AlB2-type HfB2 (P6/mmm): calculated and measured properties

Formation energy. Experiment gives -336.6 kJ/mol, or -1.163 eV/atom (formation enthalpy, hexagonal, 298 K), -80 kcal/mol, or -1.16 eV/atom (formation enthalpy, 298 K), -329 kJ/mol, or -1.14 eV/atom (formation enthalpy, 298 K) and -326.4 kJ/mol, or -1.128 eV/atom (formation enthalpy). Calculations give -1.07 eV/atom with r²SCAN, -0.988 eV/atom with revPBE, -1.048 eV/atom with optB86b-vdW, -1.009 eV/atom with GGA-PBE, -1.087 eV/atom with PBE0, -1.098 eV/atom with DFT-LDA, -1.087 eV/atom with HSE, -0.873 eV/atom with BLYP, -1.047 eV/atom with PET-OMAD-S (machine-learned potential), -1.084 eV/atom with PET-OMATPES (a learned potential that was trained on r²SCAN), at its own relaxed structure and not DFT's, -1.134 eV/atom with HSEsol, -1.082 eV/atom with PET-MAD (a learned potential that was trained on r²SCAN), at its own relaxed structure and not DFT's, -1.025 eV/atom with BEEF-vdW and -1.001 eV/atom with PET-OMat (a learned potential that was trained on PBE), at its own relaxed structure and not DFT's.

Thermal expansion at 300 K. Measurements give 5.3 10⁻⁶/K (C32), 6.3 10⁻⁶/K (300 to 1300 K) and 6.6 10⁻⁶/K (mean coefficient, dilatometry). Calculations give 5 10⁻⁶/K with PBEsol, fully quasi-harmonic, 4.864 10⁻⁶/K with PET-OMAD-S (machine-learned potential), 5.01 10⁻⁶/K with GGA-PBE, 4.9 10⁻⁶/K with PBEsol, quasi-harmonic to first order, 5 10⁻⁶/K with r²SCAN, 4.531 10⁻⁶/K with DFT-LDA and 4.687 10⁻⁶/K with GGA-PBEsol.

Bulk modulus. Experiment gives 210 GPa (298 K, derived from measured Young's and shear moduli; common value for TiB2, ZrB2 and HfB2). Calculations give 277.8 GPa with DFT-LDA, 247 GPa with r²SCAN, Reuss's bound at 300 K, 242 GPa with MACE-MPA-0 (machine-learned potential), 251 GPa with rVV10, 265.9 GPa with GGA-PBEsol, 268 GPa with MS2, 250.6 GPa with GGA-PBE, 261 GPa with r²SCAN+D4, 225.9 GPa with PET-OMAD-S (machine-learned potential), 263 GPa with PBE0, 270 GPa with HSEsol, 255.8 GPa with SevenNet-l3i5 (machine-learned potential), 262 GPa with HSE and 261 GPa with LAK.